Q: What does r²SCAN give for orthorhombic barium palladium oxide (Ba2PdO3) (Immm)?
A: The elongation of the Wulff shape is 1.06, the flatness of the equilibrium crystal habit is 1.503, the fraction of the Wulff shape covered by the predominant {hkl} family is 44 %, the weighted surface energy γ̄ (Wulff shape) is 0.72 J m⁻², the 5 nm particle formation energy is -2.086 eV per atom and the ECS sphericity is 0.86.

Task: estimate the r2SCAN+rVV10 result for Ni5Rh6 (P-1).
Answer: elongation of the Wulff shape 1.01, flatness of the equilibrium crystal habit 1, weighted surface energy γ̄ (Wulff shape) 2.527 J m⁻² and 5 nm particle formation energy 0.294 eV per atom

Task: estimate the r²SCAN result for Ba3IrO5 (Immm).
Answer: elongation of the Wulff shape 1.06, flatness of the equilibrium crystal habit 1.103, fraction of the Wulff shape covered by the predominant {hkl} family 30 %, weighted surface energy γ̄ (Wulff shape) 0.78 J m⁻², 5 nm particle formation energy -2.169 eV per atom and ECS sphericity 0.93

Q: What does r²SCAN give for Hf3In5 (Cmmm)?
A: The elongation of the Wulff shape is 1.06, the flatness of the equilibrium crystal habit is 1.01, the weighted surface energy γ̄ (Wulff shape) is 1.04 J m⁻², the 5 nm particle formation energy is -0.017 eV per atom and the ECS sphericity is 0.91.

Q: What does r²SCAN give for hexagonal AlB2 (aluminum diboride) (P6/mmm)?
A: The elongation of the Wulff shape is 1, the flatness of the equilibrium crystal habit is 1.56, the fraction of the Wulff shape covered by the predominant {hkl} family is 44 %, the weighted surface energy γ̄ (Wulff shape) is 1.45 J m⁻², the 5 nm particle formation energy is 0.055 eV per atom and the ECS sphericity is 0.92.

Task: estimate the r²SCAN result for orthorhombic hafnium beryllium boride (Hf2BeB3) (Pmm2).
Answer: elongation of the Wulff shape 1.04, flatness of the equilibrium crystal habit 1.003, weighted surface energy γ̄ (Wulff shape) 3.10 J m⁻², 5 nm particle formation energy -0.616 eV per atom and ECS sphericity 0.94

Q: What does r²SCAN give for PuCu4Ga (Cmmm)?
A: The elongation of the Wulff shape is 1.09, the flatness of the equilibrium crystal habit is 1.14, the weighted surface energy γ̄ (Wulff shape) is 1.391 J m⁻² and the 5 nm particle formation energy is -0.027 eV per atom.

Q: What does r²SCAN give for LaAsSe (Pnma)?
A: The elongation of the Wulff shape is 1.01, the flatness of the equilibrium crystal habit is 1.55, the fraction of the Wulff shape covered by the predominant {hkl} family is 57 %, the weighted surface energy γ̄ (Wulff shape) is 0.563 J m⁻², the 5 nm particle formation energy is -1.654 eV per atom and the ECS sphericity is 0.86.

Task: estimate the r²SCAN result for beta-TiCu4.
Answer: elongation of the Wulff shape 1.03, flatness of the equilibrium crystal habit 1.02, weighted surface energy γ̄ (Wulff shape) 1.985 J m⁻², 5 nm particle formation energy 0.101 eV per atom and ECS sphericity 0.95

Q: What does r²SCAN give for tetragonal intermetallic MnRh4 (I4/m)?
A: The elongation of the Wulff shape is 1, the flatness of the equilibrium crystal habit is 1.01, the weighted surface energy γ̄ (Wulff shape) is 2.17 J m⁻², the 5 nm particle formation energy is 0.067 eV per atom and the ECS sphericity is 0.92.

Q: What does r²SCAN give for tetragonal intermetallic Mn2Pd5Cu (I4/mmm)?
A: The elongation of the Wulff shape is 1.01, the flatness of the equilibrium crystal habit is 1, the weighted surface energy γ̄ (Wulff shape) is 1.60 J m⁻², the 5 nm particle formation energy is -0.170 eV per atom and the ECS sphericity is 0.94.

Task: estimate the r2SCAN+rVV10 result for monoclinic intermetallic Pd4AuIn (C2/m).
Answer: elongation of the Wulff shape 1.01, flatness of the equilibrium crystal habit 1.05, weighted surface energy γ̄ (Wulff shape) 1.67 J m⁻², 5 nm particle formation energy -0.149 eV per atom and ECS sphericity 0.93